| Crystal | Case | Functional | Remark | Result |
|---|---|---|---|---|
| extra O atom at an interstitial site near the amorphous Al2O3/amorphous InGa3Zn2O8 interface | depth 0.8 Å in amorphous InGa3Zn2O8 measured from interface 1, bonds to 1 O and 1 Zn in the +1 charge state and to 1 Al, 1 Ga and 1 Zn in the -2 state | HSE06 | one site in one model; the glass itself may hold the carrier; includes a wider rearrangement of the stack; the defect moves or rebonds away from this site; not converged with the cell's size; its depth differs with its charge; this method missed its lab check; includes rebonding | mass-weighted atomic displacement on charge capture or emission, ΔQ (0/-2) 14.2 amu^½ Å |
| transition state for diffusion of O into the N-terminated ε-TaN(10-11) surface | weakest-bound O_ads of 8 per cell (9.5 atoms nm⁻²), between its minimum-energy sites on the surface and in the first 2.15 Å below, coadsorbates staying on the surface | rev-vdW-DF2 | the layer reconstructs the surface, and other reconstructions may be lower; the highest saddle may be that of a move along the surface; the saddle leads to a state with a displaced host atom | ν⊥(O) (lower of two modes perpendicular to the path, fixed host) 203 cm-1; higher of the two O vibrational frequencies perpendicular to the path (host atoms fixed) 854 cm-1 |
| NH2/H-terminated Si(100)-(2×1) (one of each per dimer, all NH2 on one side of the row) | etch step (*Si)2(*SiH)Si(NH2) + HF(g) + HF(g) → (*Si)2SiF(NH2) + *SiH2 + HF(g) (HF breaking the Si-Si dimer bond, with a second HF as the proton's relay), 1.18 nm² surface cell | r²SCAN+rVV10 | not checked against measurements | total binding energy of the two coadsorbed reactants relative to the free molecules and surface (negative if bound) -1.70 eV; overall reaction energy (isolated reactants to isolated products) -1.49 eV; overall reaction energy at the best site identified (reactants and products both separated) -1.57 eV; relative energy of the adsorbed product state (separated reactants = 0) -1.99 eV; desorption energy E_des of the volatile product 0.50 eV |
| amorphous In-Ga-Zn oxide (In:Ga:Zn = 1:4:1) | O atom (bonded to 2 In and 2 Ga; 3.54 Å from the defect) at an O vacancy (charge +2; the missing O was bonded to 3 Ga; nearest metals Ga at 2.4 Å, Ga at 2.8 Å, Ga at 2.9 Å, Ga at 3.2 Å and Ga at 3.3 Å) | r2SCAN | such values missed their lab check; a learned potential made the glass; includes a lasting rearrangement of the glass | C_Q(¹⁷O) 3.34 MHz; asymmetry parameter of the nuclear quadrupole interaction 0.88 |
| Mo(110), with half a layer of O in threefold hollows (2×1) | surface O atom (bonded to 3 Mo, and to Zr of the adsorbate; 0.2 Å above the adsorbate-free surface's top heavy atom; one of 2 alike) beside reacted Zr(NEtMe)4 (split into C9H24N3Zr (on Mo and O) and C3H8N (on Mo)), coverage 0.55 per nm² | r²SCAN+rVV10 | other products may be lower | shortest O–Mo bond 2.06 Å; longest O–Mo bond length 2.14 Å; oxygen–zirconium bond distance to the adsorbate 2.33 Å |
| amorphous 2:1:1 indium-gallium-zinc oxide | In atom (with a share of the trapped electrons; neighbours O at 2.15 and 2.55 Å; H at 2.34 Å; nearest metal Zn at 2.95 Å; 2.34 Å from the defect) at an O vacancy with one H 3.7 Å away (charge -1; as H on metal; the missing O was bonded to 1 In, 1 Ga and 1 Zn; the metals nearest to the vacant site are In at 2.2 Å, In at 2.6 Å, Ga at 3.3 Å, Zn at 3.6 Å and Ga at 3.8 Å) | LAK on r²SCAN geometries | such values missed their lab check, which had only other elements; a learned potential made the glass; it may ionize in a larger cell; metals trap two of the electrons, and in HSE06 such forms are almost never as stable as charge +1; includes a lasting rearrangement of the glass | QCC C_Q for In-115 -377 MHz; asymmetry parameter of the nuclear quadrupole interaction 0.07 |
| bare Co(0001) | S atom (bonded to H and C, and to 2 Co of the surface) of intact adsorbed PhSH, coverage 1.19 per nm² | PBEsol ΔSCF on r²SCAN+rVV10 geometries | not checked against measurements; at best metastable, as a reacted form is lower | core-level S 2p3/2 binding-energy shift (relative to S bonded to H and C in gaseous PhSH, after adding the adsorbate-free surface's work function) -0.39 eV |
| Ge migration along the Ti-terminated Cu(111)/TiN(111) coincidence interface | lattices matched 4:3 by surface cells, in-plane rotation 30°, TiN lattice strained to fit by -2.4% and -2.4% | r2SCAN | this method missed its lab check; an idealized interface; may depend on the cell's width | germanium interstitial or interstitialcy migration barrier in the [-101] direction 0.54 eV; germanium interstitial or interstitialcy migration barrier in the [1-21] direction 0.54 eV |